First-principles data

Calculations on Sn7GeAs8Se8 in P2 (at 3 GPa) with rVV10 (remark: without LO-TO splitting) yield a highest phonon wavenumber at q = 0 (without LO–TO splitting) of 268 cm-1.

With r2SCAN, we obtain for D03 Fe$_{3}$Ga in Fm$\bar{3}$m, no. 225 (external pressure of 6 GPa) (remark: without LO-TO splitting) a highest phonon wavenumber at q = 0 (without LO–TO splitting) of 305 cm-1.

With r2SCAN, we obtain for cubic K$_{2}$NaIrH$_{6}$ in Fm$\bar{3}$m, no. 225 ((110)-plane biaxial strain: -0.8%) (remark: without LO-TO splitting) a highest phonon wavenumber at q = 0 (without LO–TO splitting) of 2049 cm-1.

Calculations on rhombohedral CsClF$_{6}$ in R$\bar{3}$m, no. 166 with LDA (remark: without LO-TO splitting) yield a highest phonon wavenumber at q = 0 (without LO–TO splitting) of 614 cm-1.

Calculations on hexagonal ScCuSi in P6$_{3}$/mmc, no. 194 ((0001)-plane biaxial strain: -1.6%) with PBEsol (remark: without LO-TO splitting) yield a highest phonon wavenumber at q = 0 (without LO–TO splitting) of 389 cm-1.

With MACE-MPA-0+D3(BJ) (machine-learned potential), we obtain for monoclinic Bi$_{3}$AsS$_{2}$Se$_{4}$ in Cm, no. 8 (remark: without LO-TO splitting) a highest phonon wavenumber at q = 0 (without LO–TO splitting) of 254 cm-1.

With HSE06, we obtain for MgCd2HgTe4 in Pm (remark: without LO-TO splitting) a highest phonon wavenumber at q = 0 (without LO–TO splitting) of 248 cm-1.

With PET-OMat-S (machine-learned potential), we obtain for orthorhombic Sr$_{2}$SnBi$_{2}$ in Cmc2$_{1}$, no. 36 (remark: without LO-TO splitting) a highest phonon wavenumber at q = 0 (without LO–TO splitting) of 134 cm-1.

Calculations on monoclinic RuPt$_{5}$ in C2/m, no. 12 with HSE06 (remark: without LO-TO splitting) yield a highest phonon wavenumber at q = 0 (without LO–TO splitting) of 203 cm-1.

Calculations on cubic LiTaOsGe in F$\bar{4}$3m, no. 216 with WC (remark: without LO-TO splitting) yield a highest phonon wavenumber at q = 0 (without LO–TO splitting) of 436 cm-1.

With MACE-MPA-0 (machine-learned potential), we obtain for trigonal LaMgZn$_{2}$Al$_{2}$ in P$\bar{3}$m1, no. 164 (remark: without LO-TO splitting) a highest phonon wavenumber at q = 0 (without LO–TO splitting) of 242 cm-1.

Calculations on tetragonal TiNiSb in P4/nmm, no. 129 with LDA (remark: without LO-TO splitting) yield a highest phonon wavenumber at q = 0 (without LO–TO splitting) of 263 cm-1.

Calculations on MgHgSn2As3P in P1 with PBEsol (remark: without LO-TO splitting) yield a highest phonon wavenumber at q = 0 (without LO–TO splitting) of 341 cm-1.

With HSE06, we obtain for tetragonal TaW$_{5}$Nb$_{2}$ in I4/mmm, no. 139 (remark: without LO-TO splitting) a highest phonon wavenumber at q = 0 (without LO–TO splitting) of 267 cm-1.

With PBEsol, we obtain for tetragonal ScPd$_{4}$AlGa$_{2}$ in P4/mmm, no. 123 (remark: without LO-TO splitting) a highest phonon wavenumber at q = 0 (without LO–TO splitting) of 270 cm-1.

Calculations on tetragonal NbV$_{2}$Rh$_{3}$ in P4/mmm, no. 123 with PBEsol (remark: without LO-TO splitting) yield a highest phonon wavenumber at q = 0 (without LO–TO splitting) of 282 cm-1.